Calculated properties

The band of the Hf-O stretch of O bonded to Hf and Mo (mixed with the antisymmetric Hf-N stretch of NH bonded to two Hf and Mo; the higher in wavenumber of 2 such; one mode per cell) at the reacting site after the step N-H* + MoO2Cl2 → N-MoO2Cl* + HCl on amine-functionalized monoclinic HfO2(001) (3.8 bridging NH2 per nm², 3.8 bridging OH per nm²) (cell area 1.1 nm²) was studied in rev-vdW-DF2 (remark: not checked against measurements; the product may have lower forms; less sure, as it couples to atoms that were held), where its per-cell infrared absorption intensity for light polarized normal to the surface equals 0.0 km/mol. Within GGA-PBEsol, the band of the bend of OH bonded to Si (the lower in wavenumber of 2 such; 2 modes per cell) at the reacting site after the step O-H* + SiMe3(OMe) → O-SiMe2(OMe)* + CH4 on amorphous SiO2 with 4.1 OH/nm² (cell area 1.5 nm²) (remark: not checked against measurements; one small patch, and a learned potential made the glass; the product may have lower forms) is found to have a per-cell infrared absorption intensity for light polarized normal to the surface of 21 km/mol. The band of the O-H stretch of weakly hydrogen-bonded OH bonded to two Zn (one mode per cell) at the reacting site after the step O-H* + O-MoO2Cl* → (O)2MoO2* + HCl (earlier: MoO2Cl2 binds at O-H and loses Cl as HCl) on amorphous InGaZnO4 with 6.9 OH/nm² (cell area 1.2 nm²) was studied in r2SCAN+rVV10 (remark: not checked against measurements; one small patch, and a learned potential made the glass; the product may have lower forms), where its per-cell infrared absorption intensity for light polarized normal to the surface equals 11 km/mol. The band of the umbrella of CH3 bonded to O (3 modes per cell) at the reacting site after the step Si-H* + Hf(OMe)4 → Si-Hf(OMe)3* + MeOH on H-passivated Si(100)-2×1 surface made up of H–Si–Si–H dimers (cell area 1.2 nm²) was studied in r2SCAN+rVV10 (remark: not checked against measurements; the product may have lower forms), where its per-cell infrared absorption intensity for light polarized normal to the surface equals 1.7 km/mol.